{"formula": "AlGaIn4N6", "sg": "Cm, monoclinic", "xc": "DFT (PBEsol)", "remark": "doubtful: the gap is so narrow that the bands may be inverted", "average electron effective mass [m0]": 0.04}
{"formula": "GaIn2LuO6", "sg": "R3, rhombohedral", "xc": "DFT (PBE)", "average electron effective mass [m0]": 0.23}
{"formula": "Sc2YLaO6", "sg": "Pm, monoclinic", "xc": "SCAN", "remark": "doubtful", "average electron effective mass [m0]": 1.10}
{"formula": "Sn2ZnCdO6", "sg": "R3, rhombohedral", "case": "-1.5% biaxial strain in the (10-10) plane", "xc": "DFT (PBE)", "average electron effective mass [m0]": 0.17}
{"formula": "AlGa2BN4", "sg": "Cm, monoclinic", "xc": "AM05", "average electron effective mass [m0]": 0.33}
{"formula": "Pb2Hg2SSe3", "sg": "Pm", "xc": "DFT (PBE)", "average electron effective mass [m0]": 0.14}
{"formula": "Al4AsSb2P", "sg": "Pm, monoclinic", "xc": "PBEsol+D3(BJ)", "average electron effective mass [m0]": 0.13}
{"formula": "TiZrSrBaO6", "sg": "Pmm2, orthorhombic", "case": "+0.75% uniaxial strain along [001]", "xc": "DFT (PBE)", "average electron effective mass [m0]": 0.67}
{"formula": "CuRb5Se3", "sg": "P-62m, hexagonal", "case": "+3% biaxial strain in the (11-20) plane", "xc": "DFT (r2SCAN)", "average electron effective mass [m0]": 0.28}
{"formula": "PbTiSr2O6", "sg": "Amm2, orthorhombic", "case": "at 12 GPa", "xc": "MS2", "average electron effective mass [m0]": 0.26}
{"formula": "Sn2HfSiO8", "sg": "Pmmm, orthorhombic", "case": "+2% biaxial strain in the (001) plane", "xc": "DFT (PBE)", "average electron effective mass [m0]": 0.25}
{"formula": "BiAgCl4", "case": "sheet, +2% uniaxial strain along a shortest lattice vector", "xc": "DFT (LDA)", "average electron effective mass [m0]": 0.51}
{"formula": "LiAg3S2", "sg": "Ibam, orthorhombic", "xc": "DFT (PBEsol)", "average electron effective mass [m0]": 0.30}
{"formula": "VGaC2", "sg": "Cm, monoclinic", "case": "+4.5% biaxial strain in the (001) plane", "xc": "DFT (PBEsol)", "remark": "doubtful: the gap is so narrow that the bands may be inverted", "average electron effective mass [m0]": 1.74}
{"formula": "VScCa2O6", "sg": "I4/m, tetragonal", "case": "+1% biaxial strain in the (001) plane", "xc": "DFT (PBE)", "average electron effective mass [m0]": 0.99}
{"formula": "SnGe7S2Se6", "sg": "Pm, monoclinic", "case": "+0.8% biaxial strain in the (001) plane", "xc": "DFT (PBEsol)", "average electron effective mass [m0]": 0.23}